Computed values

Q: What does scalar-relativistic r²SCAN give for a two-atom system of uncharged La and W in free space (lowest-energy electronic solution found, vs. two non-interacting atoms) (remark: not checked against measurements; r2SCAN's free La atom has a configuration that isn't the lowest in CCSD(T); lacks spin-orbit coupling, which matters here)?
A: The E_int at R = 1.8 Å is 3.311 eV, the E_int at R = 2 Å is -1.699 eV and the E_int at R = 2.2 Å is -2.963 eV.

Q: What does DFT-PBEsol give for the band of the O-H stretch of OH bonded to Hf (one mode per cell) at the reacting site after the step O-HfCl3* + H2O → O-HfCl2(OH)* + HCl (earlier: HfCl4 binds at O-H and loses Cl as HCl) on α-cristobalite SiO2(101) surface with 4.9 single silanol groups per nm² (A_cell = 1.6 nm²) (remark: the product may have lower forms)?
A: The average length of the stretching bonds is 0.973 angstrom.